{"compound": "rhombohedral RhRu(11-20) surface", "space_group": "R-3m, No. 166", "system": "film 4.0 angstroms in thickness", "method": "PBE", "work function Φ [eV]": 4.1}
{"compound": "monoclinic InSr2SbN4(100) surface", "space_group": "C2/m, No. 12", "system": "film 11.6 angstroms in thickness", "method": "PBE", "remark": "doubtful", "work function Φ [eV]": 1.8}
{"compound": "C40 VSi2", "space_group": "P6422", "system": "(0001) surface, 10.6 Å film", "measured": "VSi2 (P6222): work function 3.2 eV (298 K)", "method": "LDA", "remark": "doubtful", "work function Φ [eV]": 4.4}
{"compound": "orthorhombic VTiGe2(100) surface", "space_group": "Imm2, No. 44", "system": "film 9.5 angstroms in thickness", "method": "PBE", "work function Φ [eV]": 4.0}
{"compound": "CsK4", "space_group": "C2/m", "system": "(010) surface, 11.0 Å film", "method": "WC", "work function Φ [eV]": 0.9}
{"compound": "hexagonal MoHfN2(11-20) surface", "space_group": "P-6m2, No. 187", "system": "film 5.9 angstroms in thickness", "method": "PBEsol", "work function Φ [eV]": 4.0}
{"compound": "tetragonal TiSb2(101) surface", "space_group": "I4/mcm, No. 140", "system": "film 10.8 angstroms in thickness", "method": "WC", "work function Φ [eV]": 4.3}
{"compound": "tetragonal RuWTa2(110) surface", "space_group": "P4/mmm, No. 123", "system": "film 9.0 angstroms in thickness", "method": "r2SCAN+SOC", "work function Φ [eV]": 4.7}
{"compound": "MnP-type PdSi(010) surface", "system": "film 6.9 angstroms in thickness", "method": "r2SCAN", "work function Φ [eV]": 4.7}
{"compound": "trigonal LiSbTe2(10-10) surface", "space_group": "P-3m1, No. 164", "system": "film 3.7 angstroms in thickness", "method": "PBEsol", "work function Φ [eV]": 5.1}
{"compound": "monoclinic MoTaAs2I2", "space_group": "Cm, No. 8", "system": "two-dimensional crystal, N = 2 layers", "method": "LDA", "remark": "doubtful", "work function Φ [eV]": 3.3}
{"compound": "Fe2SSe", "system": "two-dimensional crystal", "method": "LDA", "remark": "doubtful", "work function Φ [eV]": 4.8}
{"compound": "tetragonal SnCuO2", "space_group": "P4mm, No. 99", "system": "two-dimensional crystal, N = 2 layers", "method": "PBE+U", "remark": "doubtful", "work function Φ [eV]": 5.2}
{"compound": "Ca2N", "system": "thin (11-20)-oriented layer, ≈9 Å thick, Ca → Sr substitution at the outermost Ca sites", "method": "PBEsol", "work function Φ [eV]": 2.3}
{"compound": "orthorhombic TiHfSi2(010) surface", "space_group": "Pmc21, No. 26", "system": "film 5.1 angstroms in thickness", "method": "PBE", "work function Φ [eV]": 4.1}
{"compound": "rock-salt ZrN(110) surface", "space_group": "Fm-3m, No. 225", "system": "film 19.3 angstroms in thickness", "measured": "ZrN (Fm-3m): work function 3.9 eV", "method": "PBE", "work function Φ [eV]": 2.7}